Computed values

* elementary step IrCl3* + Si* → IrCl2* + SiCl* on Ir(111): rev-vdW-DF2 (remark: the barrier may be too low, as DFT didn't follow the whole path) d(Ir–Cl) at the transition state for the bond being cleaved 2.38 Å, forming Cl-Si bond distance at the TS 2.77 Å, magnitude of the TS imaginary frequency with the slab atoms held fixed 94 cm-1, Q_ads^TS (Bader, net) 0.39 e, zero-point energy correction to the forward activation energy -0.01 eV
* *SiCl2(CH3)2 → *SiCl(CH3)2 + *Cl over Cu(111): harmonic transition-state theory on RPBE//rev-vdW-DF2 base-10 logarithm of the per-site reverse rate constant in s⁻¹ at 300 °C and unit coverages 3.0, log10 of the reaction probability per incident gas molecule at 300 °C -18.5
* amorphous InZnO_x (In/Zn = 1/3), In atom (with a share of the trapped electrons; neighbours O at 2.11, 2.24, 2.26 and 2.44 Å; nearest metal Zn at 2.74 Å; 1.89 Å from the defect) at an O vacancy (charge 0; the missing O was bonded to 1 In and 3 Zn; nearest metals Zn at 1.7 Å, In at 1.9 Å, Zn at 2.1 Å, Zn at 2.4 Å and Zn at 3.2 Å): LAK ΔSCF on r2SCAN geometries (remark: not checked against measurements; a learned potential made the glass; it may ionize in a larger cell) In 3d BE shift vs. mean In BE of the defect-free film -0.50 eV
* SiO2, recoiling O atom, α-quartz structure, PKA coordinated by 2 Si, 180-atom supercell, T = 0 K, recoil direction ~3° from [000-1] and 45° from the direction to a bonded neighbor, impact parameter 1.2 Å to the Si atom 1.1 Å ahead: r2SCAN molecular dynamics (remark: not checked against measurements) E_stored (relaxed defects, E_PKA = 20.6 eV) 9.14 eV
* a-InGaZnO4 obtained at a quenching rate of 3 K ps⁻¹, O atom (bonded to 1 In and 3 Zn at 1.96 to 2.18 Å), defect-free, melt-quenched sample 2: r2SCAN with semicore states (remark: such values missed their lab check; a learned potential made the glass) ¹⁷O quadrupole coupling C_Q (eQV_zz/h) -2.49 MHz
* beta-Si3N4, interstitial magnesium atom (Mg_i), defect charge +2, conc. 1E20 cm-3, w/o free-carrier scattering, directional avg.: HSE06 (partly with r2SCAN force constants) + T-matrix and Boltzmann transport (remark: the same calculation in r2SCAN missed its lab check on dopants that give free carriers; the defect's scattering is probably a little low; this method makes the pure crystal's conductivity far too high; a defect's relative effect may be much too large; rough, as an atom is too loosely held to be harmonic) drop in κ_lat at room temperature 29 %
* bare Cu(111) versus AlN(0001), with NH2 on three in four of the top Al atoms and NH3 on the rest, initial uptake of HfCl4 after the inhibitor butylphosphonic acid (100 Pa; a full layer wherever it stays), precursor at 10 Pa: transition-state theory on rev-vdW-DF2//r2SCAN+rVV10 (no better than guessing on published processes) (remark: this method missed its lab check on sticking probabilities; first steps on ideal surfaces, not a film's selectivity; the limits are for a further step that takes 1 s or no time; this approach missed its lab check on selectivity; uptake on Cu(111) is rough) lower limit of log10 of the uptake-rate ratio Cu(111)/AlN at 150 °C -18.9, lower limit of log10 of the uptake-rate ratio Cu(111)/AlN at 250 °C -17.5, lower limit of log10 of the uptake-rate ratio Cu(111)/AlN at 350 °C -16.5, upper bound of log_10(r_Cu(111)/r_AlN), r = uptake rate, at 150 °C -12.3, upper bound of log_10(r_Cu(111)/r_AlN), r = uptake rate, at 250 °C -9.7, upper bound of log_10(r_Cu(111)/r_AlN), r = uptake rate, at 350 °C -7.8
* AlN, titanium at the aluminum position (TiAl), charge state +1, free-carrier scattering neglected, defect concentration 1 × 10²⁰ cm⁻³: r2SCAN + T-matrix and Boltzmann transport (remark: this method missed its lab check on dopants that give free carriers; the defect's scattering is probably a little low) average rate of phonon scattering by defects at 2 THz 0.23 ns⁻¹, average rate of phonon scattering by defects at 3 THz 1.3 ns⁻¹, average rate of phonon scattering by defects at 4 THz 5.2 ns⁻¹, average rate of phonon scattering by defects at 6 THz 71 ns⁻¹, average rate of phonon scattering by defects at 8 THz 54 ns⁻¹, average rate of phonon scattering by defects at 12 THz 36 ns⁻¹
* gaseous ZnCl(OtBu), name: (tert-butoxo)chlorozinc: ωB97M-V//ωB97X-D3(BJ) cation relaxation energy (E_relaxed − E_neutral geometry) -0.39 eV
* NO over fluorinated m-HfO2(001) (7.6 F_br per nm²), adsorbed as the whole molecule, 0.95 per square nanometre: rev-vdW-DF2//r2SCAN+rVV10 (remark: not checked against measurements; one of several forms of this termination; the surface is metastable, as it has a lower form) adsorbate binding energy E_b (more negative = stronger binding) -0.52 eV
* α-Al2O3 (R-3c), Sc on Al's site, neutral, 1e20 defects/cm³: r2SCAN + T-matrix and Boltzmann transport (remark: this method missed its lab check) average phonon-defect scattering rate at 2 THz due to force-constant changes only 0.16 ns⁻¹, average phonon-defect scattering rate at 3 THz due to force-constant changes only 0.85 ns⁻¹, average phonon-defect scattering rate at 4 THz due to force-constant changes only 3.0 ns⁻¹, average phonon-defect scattering rate at 6 THz due to force-constant changes only 30 ns⁻¹, average phonon-defect scattering rate at 8 THz due to force-constant changes only 79 ns⁻¹, average phonon-defect scattering rate at 12 THz due to force-constant changes only 75 ns⁻¹
* amorphous In-Ga oxide (In:Ga = 1:2), Ga atom (bonded to 4 O at 1.83 to 1.89 Å) (the higher in coupling of 2 such), defect-free, quenched sample 1: LAK on r2SCAN geometries (remark: such values missed their lab check; a learned potential made the glass) ⁷¹Ga C_Q 21.4 MHz
* single gas-phase pair of neutral P and Pt atoms, lowest state found, head-on (180° c.m. scattering), c.m. energies: scalar-relativistic MP2 (remark: not checked against measurements; lacks spin-orbit coupling, which matters here) distance of closest approach at 1 eV 1.603 Å, distance of closest approach at 3 eV 1.554 Å, distance of closest approach at 10 eV 1.441 Å, distance of closest approach at 30 eV 1.274 Å, distance of closest approach at 100 eV 1.043 Å
* one Ne atom on free-standing graphene with a divacancy: transition-state theory on rev-vdW-DF2 on r2SCAN+rVV10 geometries (remark: not checked against measurements; rough, by a factor of ten or more; no tunnelling) log10(rate/s⁻¹) for single-pore barrier crossing from the gas (p = 1 bar, T = 25 °C) -93.5, log10(rate/s⁻¹) for single-pore barrier crossing from the gas (p = 1 bar, T = 400 °C) -38.1
* (100) facet of HfF4, ligand transfer F* + SOCl2 → Cl* + SOFCl, which hands Cl to a top Hf atom (originally bonded to 6 F), periodic surface cell, 1.52 nm² in area: rev-vdW-DF2//r2SCAN+rVV10 (remark: not checked against measurements) ΔE_ads before reaction (negative if bound) -0.86 eV, reaction energy from the separated reactants to the separated products 0.27 eV, reaction energy with products still adsorbed, relative to the separated reactants -0.04 eV, reaction energy of the product desorption step 0.31 eV
* nitrided SiO2 on Si(001), Si dangling bond (backed by three Si, a model of the Pb1 centre) with added F near the interface, 0.6 Å into the Si from interface 2: HSE06 hybrid DFT (remark: one site in one model) net spin moment of the cell at charge 0 0.00 μ_B, d_min of the F atom (bond to Si, q = 0) 1.61 Å, IAO atomic charge of F for the defect in charge state 0 -0.54 e
* bare RuAl(110) surface, F atom (bonded to Al and Ru of the surface) of reacted XeF2 (split into Xe (on Ru), F (on Al) and F (on Al and Ru)), surface concentration Γ = 1.00 nm⁻²: PBEsol ΔSCF on r2SCAN+rVV10 geometries (remark: its lab check passed, but had no case like this; other products may be lower) F 1s BE (vs. E_F, one-point calibration to experiment) 684.14 eV
* Si4O5N2 on Si(001), Si dangling bond (backed by three Si, a model of the Pb1 centre) with N in place of the Si near the interface, 1.1 Å into the Si from interface 2: TASK (remark: one site in one model; shallow levels aren't counted) charge state stable for all Fermi levels in the Si band gap 0.00 e
* Bi5HfLa3 (P63/mcm), r2SCAN-optimized geometry: HSE06 hybrid DFT (remark: without dispersion, so weakly bound layers or chains may lie too far apart) v_F (Fermi-surface average) 8.38 ×10⁵ m/s
* amorphous GaZnO_x (Ga/Zn = 1/1), Ga atom (bonded to 4 O; 3.64 Å from the defect) at interstitial H (charge -1; as H on metal; nearest metals Zn at 1.7 Å, Zn at 1.8 Å, Ga at 2.5 Å, Zn at 3.1 Å and Ga at 3.3 Å): HSE06 on r2SCAN geometries (remark: such values missed their lab check; a learned potential made the glass; usually not the lowest form at this charge) ⁷¹Ga C_Q -11.8 MHz
* Al(CH3CH(CH2)CH3)2F adsorbed on Al/Rh-terminated RhAl(110): optB88-vdW//rev-vdW-DF2 (remark: the same calculation in rev-vdW-DF2 missed its lab check on binding energies) ΔG_ads (harmonic approximation, 200 °C, 10 Pa) -0.78 eV, ΔG_ads (harmonic approximation, 300 °C, 10 Pa) -0.47 eV, ΔG_ads (harmonic approximation, 400 °C, 10 Pa) -0.15 eV
* gaseous YCp3(PMe3): PBE0-D3(BJ) molecular dipole 4.21 D, orbital energy of the HOMO -5.32 eV, calculated HOMO–LUMO gap 4.86 eV, ZPE 962.2 kJ mol⁻¹, standard molar entropy S°_m(298 K) 628 J/(mol K), harmonic frequency of the strongest IR band 791 cm-1
* c-Si (Fd-3m) at a substitutional Al doping level of 9.2×10²⁰ cm⁻³ (atomic fraction 1.85%), periodically doped with neutral impurities, r2SCAN cell parameters from before doping, excluding SOC: TASK on r2SCAN geometries (remark: the same calculation in HSE06 missed its lab check) calculated energy gap change due to doping, between the band edges of host character -0.105 eV
* gaseous AlH2(CH3O), 10 Pa mixed with 100 Pa of N2: unimolecular rate theory on CCSD(T)//PBE0-D3(BJ) (remark: the same calculation in ωB97M-V missed its lab check on main-group rates) log10 of the summed rate of all one-step unimolecular decomposition pathways in s⁻¹ at 100 °C -14.6, log10 of the summed rate of all one-step unimolecular decomposition pathways in s⁻¹ at 200 °C -8.4, log10 of the summed rate of all one-step unimolecular decomposition pathways in s⁻¹ at 300 °C -4.6, log10 of the summed rate of all one-step unimolecular decomposition pathways in s⁻¹ at 400 °C -2.0, T at which k_uni,tot = 0.01 s⁻¹ (one-step decomposition) 400 °C
* amorphous InZnO_x (In/Zn = 1/5), O atom (bonded to 4 Zn; 2.22 Å from the defect) at an O vacancy holding one H (charge +1; as H on metal; the missing O was bonded to 4 Zn; nearest metals Zn at 1.9 Å, Zn at 2.0 Å, Zn at 2.0 Å, Zn at 2.8 Å and Zn at 3.1 Å): HSE06 on r2SCAN geometries (remark: such values missed their lab check; a learned potential made the glass) ¹⁷O quadrupole coupling C_Q (eQV_zz/h) -2.22 MHz
* the reaction RuCp2(g) + 15 H2(g) → Ru(s) + 10 CH4(g): RPBE//rev-vdW-DF2 (remark: this method missed its lab check, putting depositions too far uphill) reaction energy without zero-point or thermal corrections -13.00 eV, reaction free energy ΔG(T = 200 °C, p_i = 1 bar for each gas) -7.88 eV, reaction free energy ΔG(T = 300 °C, p_i = 1 bar for each gas) -7.29 eV, reaction free energy ΔG(T = 400 °C, p_i = 1 bar for each gas) -6.65 eV
* BHOC(CH3)(CHC(CH3)(O))* → BH* + acac* on Ni(111), acac: acetylacetonate: r2SCAN+rVV10//rev-vdW-DF2 (remark: not checked against measurements) ΔE of reaction with adsorbates at infinite separation 0.46 eV
* O vacancy near the interface of HfO2 on SiO2 on Si(001), 1.1 Å into the amorphous HfO2 from interface 2, the first interface of SiO2 with HfO2, total charge 0, reaction: the O vacancy + H2 → 2 H on its cations: r2SCAN+rVV10 (remark: one path at one site in one model; the H2 is bound to the site; not checked against measurements) energy of the final state with respect to the neutral site plus free H2 -1.86 eV
* gas-phase reaction AlHF2 → AlHF + F: ωB97M-V//PBE0-D3(BJ) (remark: not checked against measurements) enthalpy change for the reaction at 298 K 659.8 kJ mol⁻¹
* Ga(NH2OH)2(H2O)4³⁺ (aq), octahedral, singlet, ligand bound by 2 O on N, protonated at amine N ×2; ligand, in any protonation state: hydroxylamine: B3LYP-D4/C-PCM with no outer waters shortest bond length from Ga to the ligand's O on N 1.927 Å, longest bond length from Ga to the ligand's O on N 1.932 Å, shortest Ga–O(water) distance 2.021 Å, greatest gallium–oxygen bond length to an aqua ligand 2.051 Å
* gas-phase reaction Al(N(CH3)2)F2 → AlF2 + N(CH3)2: RPBE//PBE0-D3(BJ) (remark: not checked against measurements) enthalpy change for the reaction at 298 K 326.6 kJ mol⁻¹
* gas-phase reaction Ti(CH3)2Cp2 → Ti(CH3)2Cp + Cp: a collision-limit estimate on r2SCAN-D4//PBE0-D3(BJ) with Lindemann falloff (remark: not checked against measurements) log10 of the upper limit to the rate constant in s⁻¹ at 300 °C in 100 Pa of N2 -6.4